First-principles data

At the TASK on r²SCAN geometries level, Si₃Ge (P-4m2) with a substitutional Bi concentration of 7.5×10²⁰/cm³ (6.25% of Ge lattice sites) (non-SOC calculation, ordered alloy host at its undoped r2SCAN lattice constants, periodic neutral impurity array) (remark: the same calculation in HSE06 missed its lab check; the sampled k-points may miss some valleys) shows an E_F − E_V of 1.123 eV, a conduction-electron optical mass m_opt of 0.428 mₑ and a bare free-carrier plasmon energy of 1.56 eV.

At the r²SCAN level, tetragonal SnO₂ (P42/mnm) doped with 5.7×10²⁰ cm⁻³ Sb (2.08% of the Sn sites) (periodically doped with neutral impurities, r2SCAN cell parameters from before doping, excluding SOC) (remark: the same calculation in HSE06 missed its lab check) shows an E_F − E_V of 2.600 eV, an absorption-edge blueshift of 0.941 eV, a conduction-electron optical mass m_opt of 0.345 mₑ and a bare free-carrier plasmon energy of 1.51 eV.

At the LAK on r²SCAN geometries level, monoclinic β-Ga₂O₃ (C2/m) with 1.67% of the Ga atoms replaced by Ge (6.3×10²⁰ cm⁻³) (neutral impurity under periodic boundary conditions, site surrounded by 4 O, site-symmetry group m (C_s), cell held at the undoped r2SCAN lattice, without spin-orbit coupling) (remark: the same calculation in HSE06 missed its lab check; another form is close in energy, and other methods may prefer it) shows an E_F − E_V of 4.012 eV, an absorption-edge blueshift of 0.776 eV, a conduction-electron optical mass m_opt of 0.394 mₑ and a bare free-carrier plasmon energy of 1.49 eV.

At the LAK on r²SCAN geometries level, InGaZnO4 (R3m) with Si on 11.1% of the Ga sites (1.4×10²¹ cm⁻³) (crystal with Ga and Zn in separate layers, periodic array of neutral dopants, at the undoped r2SCAN lattice, no spin-orbit coupling) (remark: the same calculation in HSE06 missed its lab check) shows an E_F − E_V of 3.294 eV, an absorption-edge blueshift of 1.327 eV, a conduction-electron optical mass m_opt of 0.470 mₑ and a bare free-carrier plasmon energy of 2.00 eV.

At the LAK on r²SCAN geometries level, InAs (space group F-43m) doped with 5.6×10²⁰ cm⁻³ Te occupying 3.12% of the As sublattice (neutral dopants in a periodic supercell, lattice constants fixed at the undoped r2SCAN+rVV10 values, without SOC) (remark: the same calculation in HSE06 missed its lab check; the sampled k-points may miss some valleys) shows an E_F − E_V of 1.779 eV, an absorption-edge blueshift of 1.298 eV, a conduction-electron optical mass m_opt of 0.253 mₑ and a bare free-carrier plasmon energy of 1.74 eV.

According to TASK on r²SCAN geometries, InGaZnO4 (R3m) with Hf on 6.25% of the Zn sites (7.7×10²⁰ cm⁻³) (crystal with Ga and Zn in separate layers, periodic array of neutral dopants, at the undoped r2SCAN lattice, no spin-orbit coupling) (remark: the same calculation in HSE06 missed its lab check) has an E_F − E_V of 3.985 eV, an absorption-edge blueshift of 1.348 eV, a conduction-electron optical mass m_opt of 0.508 mₑ and a bare free-carrier plasmon energy of 2.04 eV.

At the TASK on r²SCAN geometries level, Sb-substituted 3C-SiC (F-43m, 1.56% of the Si sublattice, dopant concentration 7.6×10²⁰ cm⁻³) (periodically doped with neutral impurities, r2SCAN cell parameters from before doping, excluding SOC) (remark: the same calculation in HSE06 missed its lab check) shows an E_F − E_V of 2.406 eV, a conduction-electron optical mass m_opt of 0.323 mₑ and a bare free-carrier plasmon energy of 1.80 eV.

At the LAK on r²SCAN geometries level, ZnO (P63mc) with Si on 1.39% of the Zn sites (5.9×10²⁰ cm⁻³) (periodic array of neutral dopants, at the undoped r2SCAN lattice, no spin-orbit coupling) (remark: the same calculation in HSE06 missed its lab check) shows an E_F − E_V of 2.598 eV, an absorption-edge blueshift of 1.273 eV, a conduction-electron optical mass m_opt of 0.471 mₑ and a bare free-carrier plasmon energy of 1.86 eV.

According to TASK on r²SCAN geometries, tantalum-doped P6₃mc ZnO with 2.08% substitution on the zinc sublattice (8.8×10²⁰ dopant atoms/cm³) (ordered doping, neutral 3m-symmetry centers, lattice parameters constrained to undoped r2SCAN values, excluding spin-orbit coupling) (remark: the same calculation in HSE06 missed its lab check) has an E_F − E_V of 3.206 eV, an absorption-edge blueshift of 1.258 eV, a conduction-electron optical mass m_opt of 0.507 mₑ and a bare free-carrier plasmon energy of 1.55 eV.

According to LAK on r²SCAN geometries, InGaZnO4 (R3m) with Ti on 11.1% of the Ga sites (1.4×10²¹ cm⁻³) (crystal with Ga and Zn in separate layers, periodic array of neutral dopants, at the undoped r2SCAN lattice, no spin-orbit coupling) (remark: the same calculation in HSE06 missed its lab check) has an E_F − E_V of 3.327 eV and an absorption-edge blueshift of 1.359 eV.

At the r²SCAN level, N-substituted 3C-SiC (F-43m) at a doping level of 1.8×10²¹ atoms/cm³ (3.7% of C lattice positions) (periodically doped with neutral impurities, r2SCAN cell parameters from before doping, excluding SOC) (remark: the same calculation in HSE06 missed its lab check) shows an E_F − E_V of 2.404 eV, a conduction-electron optical mass m_opt of 0.385 mₑ and a bare free-carrier plasmon energy of 2.53 eV.

According to TASK on r²SCAN geometries, Ga-site-doped InGaZnO₄ (R3m, Ti/(Ti + Ga) = 4 at.%, N_Ti = 4.9×10²⁰ cm⁻³) (crystalline, Ga and Zn in distinct layers, ordered neutral dopants, lattice constants fixed at pristine r2SCAN values, SOC neglected) (remark: the same calculation in HSE06 missed its lab check) has an E_F − E_V of 3.402 eV, an absorption-edge blueshift of 0.740 eV, a conduction-electron optical mass m_opt of 0.376 mₑ and a bare free-carrier plasmon energy of 1.34 eV.

At the TASK on r²SCAN geometries level, monoclinic β-Ga₂O₃ (C2/m) with 1.67% of the Ga atoms replaced by Ta (6.3×10²⁰ cm⁻³) (neutral impurity under periodic boundary conditions, site surrounded by 6 O, cell held at the undoped r2SCAN lattice, without spin-orbit coupling) (remark: the same calculation in HSE06 missed its lab check) shows an E_F − E_V of 4.847 eV, an absorption-edge blueshift of 0.795 eV, a conduction-electron optical mass m_opt of 0.422 mₑ and a bare free-carrier plasmon energy of 1.44 eV.

At the r²SCAN level, InGaZnO₄ in the R3m structure with 11.1% Ti occupancy of the Zn positions (dopant density 1.4×10²¹ cm⁻³) (crystalline, Ga and Zn in distinct layers, ordered neutral dopants, lattice constants fixed at pristine r2SCAN values, SOC neglected) (remark: the same calculation in HSE06 missed its lab check; the Fermi level is uncertain; dopant states pin the Fermi level, so the carrier count is an estimate) shows an E_F − E_V of 3.322 eV and an absorption-edge blueshift of 1.600 eV.

According to HSE06 on r²SCAN geometries, F-doped In₂O₃ (Ia-3, 9.5×10²⁰ cm⁻³, 2.08% of O sites substituted) (periodically doped with neutral impurities, r2SCAN cell parameters from before doping, excluding SOC) (remark: this method missed its lab check) has an E_F − E_V of 3.668 eV, an absorption-edge blueshift of 1.094 eV, a conduction-electron optical mass m_opt of 0.370 mₑ and a bare free-carrier plasmon energy of 1.88 eV.

At the LAK on r²SCAN geometries level, InP (F-43m) with Te on 3.12% of the P sites (6.1×10²⁰ cm⁻³) (periodic array of neutral dopants, at the undoped r2SCAN+rVV10 lattice, no spin-orbit coupling) (remark: the same calculation in HSE06 missed its lab check; the sampled k-points may miss some valleys) shows an E_F − E_V of 2.416 eV, an absorption-edge blueshift of 0.889 eV, a conduction-electron optical mass m_opt of 0.292 mₑ and a bare free-carrier plasmon energy of 1.70 eV.

According to TASK on r²SCAN geometries, hexagonal SiC (4H, P6₃mc) containing 7.6×10²⁰ As atoms/cm³ in place of 1.56% of the C atoms (periodically repeated neutral dopants, h site coordinated by 4 Si, r2SCAN lattice constants of the pristine host, site symmetry 3m, no SOC) (remark: the same calculation in HSE06 missed its lab check; another form is close in energy, and other methods may prefer it; the Fermi level is uncertain) has an E_F − E_V of 3.174 eV.

At the TASK on r²SCAN geometries level, Ge:Sb (Fd-3m, 3.12 at.% substitutional, N_Sb = 1.4×10²¹ cm⁻³) (periodic dopants in charge state q = 0, undoped lattice parameters from r2SCAN, w/o SOC, CB edge taken as E_c(L)) (remark: the same calculation in HSE06 missed its lab check; the sampled k-points may miss some valleys) shows an E_F − E_V of 1.311 eV, an absorption-edge blueshift of 0.655 eV, a conduction-electron optical mass m_opt of 0.194 mₑ and a bare free-carrier plasmon energy of 3.11 eV.

According to TASK on r²SCAN geometries, hexagonal SiC (4H, P6₃mc) containing 3.8×10²⁰ As atoms/cm³ in place of 0.781% of the Si atoms (periodic neutral impurity centers of 3m symmetry, pseudo-cubic site with a first shell of 4 C, pristine r2SCAN lattice vectors, non-SOC calculation) (remark: the same calculation in HSE06 missed its lab check; another form is close in energy, and other methods may prefer it; the Fermi level is uncertain) has an E_F − E_V of 3.167 eV.

According to HSE06 on r²SCAN geometries, InGaZnO4 (R3m) with Hf on 11.1% of the Ga sites (1.4×10²¹ cm⁻³) (crystal with Ga and Zn in separate layers, periodic array of neutral dopants, at the undoped r2SCAN lattice, no spin-orbit coupling) (remark: this method missed its lab check) has an E_F − E_V of 4.287 eV, an absorption-edge blueshift of 1.304 eV, a conduction-electron optical mass m_opt of 0.449 mₑ and a bare free-carrier plasmon energy of 2.05 eV.

At the r²SCAN level, 4H-SiC (P63mc) with a substitutional N concentration of 1.0×10²¹/cm³ (2.08% of C lattice sites) (periodic neutral impurity centers of 3m symmetry, pseudo-cubic site with a first shell of 4 Si, pristine r2SCAN lattice vectors, non-SOC calculation) (remark: the same calculation in HSE06 missed its lab check; another form is close in energy, and other methods may prefer it) shows an E_F − E_V of 2.911 eV, a conduction-electron optical mass m_opt of 0.424 mₑ and a bare free-carrier plasmon energy of 1.81 eV.

At the TASK on r²SCAN geometries level, InP (space group F-43m) doped with 6.1×10²⁰ cm⁻³ S occupying 3.12% of the P sublattice (neutral dopants in a periodic supercell, lattice constants fixed at the undoped r2SCAN+rVV10 values, without SOC) (remark: the same calculation in HSE06 missed its lab check; the Fermi level is uncertain; the sampled k-points may miss some valleys) shows an E_F − E_V of 2.534 eV and an absorption-edge blueshift of 0.795 eV.

According to r²SCAN, SiGe (space group F-43m) doped with 3.7×10²⁰ cm⁻³ P occupying 1.56% of the Ge sublattice (non-SOC calculation, ordered alloy host at its undoped r2SCAN lattice constants, periodic neutral impurity array) (remark: the same calculation in HSE06 missed its lab check) has an E_F − E_V of 0.897 eV, a conduction-electron optical mass m_opt of 0.345 mₑ and a bare free-carrier plasmon energy of 1.21 eV.

According to LAK on r²SCAN geometries, In2O3 (Ia-3) with Ta on 3.12% of the In sites (9.5×10²⁰ cm⁻³) (periodic array of neutral dopants, site beside 6 O, at the undoped r2SCAN lattice, site symmetry 2, no spin-orbit coupling) (remark: the same calculation in HSE06 missed its lab check; another form is close in energy, and other methods may prefer it) has an E_F − E_V of 3.552 eV, an absorption-edge blueshift of 1.664 eV, a conduction-electron optical mass m_opt of 0.505 mₑ and a bare free-carrier plasmon energy of 2.28 eV.

According to r²SCAN, indium-doped P6₃mc ZnO with 2.08% substitution on the zinc sublattice (8.8×10²⁰ dopant atoms/cm³) (periodically doped with neutral impurities, r2SCAN cell parameters from before doping, excluding SOC) (remark: the same calculation in HSE06 missed its lab check) has an E_F − E_V of 2.173 eV, an absorption-edge blueshift of 1.057 eV, a conduction-electron optical mass m_opt of 0.444 mₑ and a bare free-carrier plasmon energy of 1.65 eV.

At the LAK on r²SCAN geometries level, Ga-site-doped InGaZnO₄ (R3m, Zr/(Zr + Ga) = 4 at.%, N_Zr = 4.9×10²⁰ cm⁻³) (crystalline, Ga and Zn in distinct layers, ordered neutral dopants, lattice constants fixed at pristine r2SCAN values, SOC neglected) (remark: the same calculation in HSE06 missed its lab check) shows an E_F − E_V of 2.767 eV, an absorption-edge blueshift of 0.791 eV, a conduction-electron optical mass m_opt of 0.365 mₑ and a bare free-carrier plasmon energy of 1.36 eV.

At the TASK on r²SCAN geometries level, Si3Ge (P-4m2) with Te on 12.5% of the Ge sites (1.5×10²¹ cm⁻³) (ordered alloy, periodic array of neutral dopants, at the undoped r2SCAN lattice, no spin-orbit coupling) (remark: the same calculation in HSE06 missed its lab check; the Fermi level is uncertain; the sampled k-points may miss some valleys) shows an E_F − E_V of 1.299 eV.

According to HSE06 on r²SCAN geometries, 3C-SiC (F-43m) with As on 3.12% of the Si sites (1.5×10²¹ cm⁻³) (periodic array of neutral dopants, at the undoped r2SCAN lattice, no spin-orbit coupling) (remark: this method missed its lab check) has an E_F − E_V of 2.838 eV, a conduction-electron optical mass m_opt of 0.362 mₑ and a bare free-carrier plasmon energy of 2.40 eV.

According to LAK on r²SCAN geometries, β-Ga2O3 (C2/m) with Ti on 4.17% of the Ga sites (1.6×10²¹ cm⁻³) (periodic array of neutral dopants, site beside 6 O, at the undoped r2SCAN lattice, site symmetry m, no spin-orbit coupling) (remark: the same calculation in HSE06 missed its lab check; the band is ill-defined, so it's taken as rigid; dopant states pin the Fermi level, so the carrier count is an estimate) has an E_F − E_V of 3.511 eV and an absorption-edge blueshift of 0.270 eV.

At the LAK on r²SCAN geometries level, Sb-substituted 3C-SiC (F-43m, 0.926% of the C sublattice, dopant concentration 4.5×10²⁰ cm⁻³) (periodically doped with neutral impurities, r2SCAN cell parameters from before doping, excluding SOC) (remark: the same calculation in HSE06 missed its lab check) shows an E_F − E_V of 2.118 eV, a conduction-electron optical mass m_opt of 0.335 mₑ and a bare free-carrier plasmon energy of 1.36 eV.

At the LAK on r²SCAN geometries level, Ge:As (Fd-3m, 3.12 at.% substitutional, N_As = 1.4×10²¹ cm⁻³) (periodic dopants in charge state q = 0, undoped lattice parameters from r2SCAN, w/o SOC, CB edge taken as E_c(L)) (remark: the same calculation in HSE06 missed its lab check; the Fermi level is uncertain; the sampled k-points may miss some valleys) shows an E_F − E_V of 1.186 eV and an absorption-edge blueshift of 0.432 eV.

According to r²SCAN, Nb-substituted SnO₂ (P42/mnm, Sn-site dopant fraction x = 4.17%, N_Nb = 1.1×10²¹ cm⁻³) (periodically doped with neutral impurities, r2SCAN cell parameters from before doping, excluding SOC) (remark: the same calculation in HSE06 missed its lab check; dopant states pin the Fermi level, so the carrier count is an estimate) has an E_F − E_V of 2.576 eV and an absorption-edge blueshift of 0.879 eV.